Si vacancy-H complex in the near-interface region of SiO2 on polar faces of 4H-SiC, 0.7 Å deep in 4H-SiC, interface 1, Si-face (0001) 4H-SiC/SiO2 by HSE06 (remark: one site in one model; a metastable level; includes a wider rearrangement of the stack; a broken-symmetry spin state; this method missed its lab check) → transition level above valence band of 4H-SiC (+1/0) 0.57 eV